- incoming F atom adsorbed on Mo(110) with 7.1 F per nm² already on the surface, lateral cell area: 1.12 nm²: rev-vdW-DF2 (remark: the layer rearranges into a higher form than its reference, and a lower one may exist) net Bader charge on the adsorbate -0.69 e, work function change on adsorption 0.02 eV, highest harmonic wavenumber of the adsorbate 409 cm-1
- atomic H coadsorbed with 5.8 preadsorbed O atoms per nm² on Ir(111), lateral cell area: 1.03 nm²: rev-vdW-DF2 net Bader charge on the adsorbate -0.05 e, work function change on adsorption 0.01 eV, highest harmonic wavenumber of the adsorbate 2123 cm-1
- HF-adsorbed α-cristobalite SiO2 (101) surface, 4.9 single silanol groups/nm², molecular adsorption, coverage 0.61 nm⁻²: r2SCAN+rVV10 net Bader charge on the adsorbate -0.04 e, vacuum level shift on adsorption 0.08 eV
- cyclo[CH(O)CHCHCHCHCH] adsorbed on Ru(10-15): rev-vdW-DF2 net Bader charge on the adsorbate -0.81 e, work function change on adsorption (one adsorbate per 1.35 nm²) -0.33 eV, highest harmonic wavenumber of the adsorbate 3059 cm-1
- InMe3 adsorbed on amorphous HfO2 with 6.7 OH per nm², molecular adsorption, coverage 0.84 nm⁻²: r2SCAN+rVV10 (remark: one small patch, and a learned potential made the glass) net Bader charge on the adsorbate -0.06 e, vacuum level shift on adsorption 0.53 eV
- C2H2 on Zn/Rh(111) at an Zn precoverage of 15.9 atoms/nm², lateral cell area: 1.01 nm²: rev-vdW-DF2 net Bader charge on the adsorbate -0.73 e, work function change on adsorption -0.21 eV, highest harmonic wavenumber of the adsorbate 2961 cm-1